First-principles data

1. ordered Hf0.5Ti0.5Sb0.5P0.5 (P-6m2, hexagonal): r2SCAN meta-GGA (remark: metallic, and in good metals electrons carry most of the heat) bulk over shear modulus 1.60, longitudinal sound speed 5.26 km/s, transverse sound speed 3.07 km/s, mean sound speed 3.40 km/s, Debye temperature 378 K, minimum lattice thermal conductivity 0.88 W/(m K)
2. MgSc8 (Fmmm, orthorhombic): r2SCAN meta-GGA log moment slope with log volume 0.08, hydrostatic bulk modulus 53.5 GPa
3. AuPtBa3 (Cmmm, orthorhombic): r2SCAN meta-GGA unscreened plasma energy of free electrons 1.89 eV, least unscreened plasma energy over polarisations 1.73 eV, lowest plasmon 2.55 eV, width of clear window above plasmon 0.00 eV, plasmonic quality −ε1/ε2 at 633 nm 0.52, sunlight absorbed by an opaque piece 50 %
4. KCuGa2Cl8 (P-3): r2SCAN+rVV10 mean Bader charge (K) 0.90 e, mean Bader charge (Cu) 0.73 e, mean Bader charge (Ga) 1.63 e, mean Bader charge (Cl) -0.61 e
5. AlZr2ScN (P4/mmm, tetragonal): r2SCAN meta-GGA interband ε2 (3 eV) 16, interband ε2 (5 eV) 5.9
6. IrRuTi2 (Fm-3m, cubic): r2SCAN meta-GGA net spin moment (with spin-orbit coupling) 0.19 μB per formula unit
7. VMn2Cl6 (C2/m, monoclinic): r2SCAN+U+rVV10 mean Bader basin volume (Mn) 11.1 Å³, mean Bader basin volume (V) 11.3 Å³, mean Bader basin volume (Cl) 28.0 Å³
8. CaIr2Al2 (P4/nmm): r2SCAN meta-GGA interband ε2 (0.5 eV) 50, interband ε2 (0.75 eV) 46, interband ε2 (1 eV) 33, interband ε2 (1.25 eV) 27, interband ε2 (1.5 eV) 23, interband ε2 (2 eV) 21